First-principles data

crystal; system; functional; remark; result
the reaction CH3C(C)CH* → CH3C(C)C* + H* on Rh(111); -; optB88-vdW//rev-vdW-DF2; not checked against measurements; reaction energy (each species adsorbed separately) 0.28 eV
reaction Ni(EtCp)2* → Ni(cyclo[C(CHCH3)CHCHCHCH])(EtCp)* + H* on Ni(111); -; r²SCAN+rVV10//rev-vdW-DF2; "this method puts whole depositions too far uphill; its magnetic state may differ from rev-vdW-DF2's"; reaction energy (each species adsorbed separately) -1.85 eV
clean TiN(100); reaction butanal → C4H8O* (in which its C bonds to the surface's N), slab cell with a surface area of 1.16 nm²; rev-vdW-DF2//r²SCAN+rVV10; not checked against measurements; reaction energy (from the separated reactants to the adsorbed products) -0.95 eV
surface reaction Al(CH3CH(CH2)CH3)2(acac)(ads) → Al(CH3CH(CH2)CH3)(acac)(ads) + CH3CH(CH2)CH3(ads) on Al/Sc-terminated Al3Sc(111); acac: acetylacetonate; r²SCAN+rVV10//rev-vdW-DF2; this method puts whole depositions too far uphill; reaction energy (each species adsorbed separately) -0.29 eV
2×1-reconstructed Si(001), otherwise H-terminated; "reaction SiH2Cl* + H* → SiH2* + HCl(g) (elimination from an adsorbed fragment; the group's Cl leaves with the other site's H) at the two atoms of one dimer (Ge-SiH2Cl and Ge-H), lateral cell area of 2.36 nm²"; rev-vdW-DF2//r²SCAN+rVV10; "not checked against measurements; the path's product lies well above the lowest"; "reaction energy (to the separated products) 2.52 eV; reaction energy (to the adsorbed products, before desorption) 2.28 eV; desorption energy of the gaseous product 0.24 eV"
the reaction Ta(NH3)F* → Ta(NH3)* + F* on N-terminated ε-TaN(10-11); -; optB88-vdW//rev-vdW-DF2; this method puts whole depositions too far uphill; reaction energy (each species adsorbed separately) 0.27 eV
elementary step cyclo[CH2CH2CH2CH2CH]* → cyclo[CH2CH2CH2CHCH]* + H* on the Al/Ni-terminated NiAl(110) surface; -; RPBE//rev-vdW-DF2; not checked against measurements; reaction energy (each species adsorbed separately) -0.17 eV
the reaction CH3CH2OH* → CH3CH2O* + H* on Mo(110) precovered with 10.7 F per nm²; 1.12 nm² cell; optB88-vdW//rev-vdW-DF2; "not checked against measurements; the layer has a lower arrangement that the search missed"; reaction energy (each species adsorbed separately) -1.05 eV